GGA-PBEsol gives a Zn substitutional on Al (Zn_Al) (site 1 of 3) in ordered Al1.5Ga0.5O3 (Cm) (1 out of 9) a total spin moment ms of the cell of 1 Bohr magnetons and a largest local magnetic moment (spin contribution) of 0.121 Bohr magnetons.
r²SCAN gives a N substitutional on O (N_O) (4-fold site) in baddeleyite-type HfO2 (1 out of 16) a total spin moment ms of the cell of 1 Bohr magnetons and a largest local magnetic moment (spin contribution) of 0.502 Bohr magnetons.